Calculated properties

Q: What does MACE-MPA-0 (machine-learned potential) give for monoclinic Al4NPAs2 (Cm, No. 8) (-1.5% biaxial strain in the (001) plane)?
A: The mean atomic volume is 18.5 Å³/atom.

Task: estimate the SevenNet-l3i5 (machine-learned potential) result for InAl2P2As (P3m1) (+1.12% shear strain between [1-100] and [11-20]).
Answer: E_strained − E_unstrained 0.326 meV atom⁻¹ and shear stress τ 0.399 GPa